Cu(100) with no preadsorbed species, band of the rock of CH3 bonded to N (mixed with the antisymmetric N-C stretch of CH3 bonded to N; the 4th highest in wavenumber of 4 such; one mode per cell) at the reacting site after the step SiMe3(NMe2) → SiMe3* + NMe2*, 1.0 nm² cell by r2SCAN+rVV10 (remark: not checked against measurements; the product may have lower forms) => integrated IR absorption intensity per cell, polarised along the surface normal 0.0 km/mol